Computed values

Crystal	Space group	System	Method	Result
Ti<sub>6</sub>CoCu<sub>5</sub> intermetallic	Cmm2, no. 35	-	HSE06	calculated band-gap energy 0.00 eV
thorium telluride (Th<sub>7</sub>Te<sub>12</sub>)	P-6, no. 174	neutral interstitial C (C<sub>i</sub>), 38-atom simulation cell	r2SCAN	electronic DOS in a window of about ±0.4 eV centered on the Fermi energy 0.229 states/eV per atom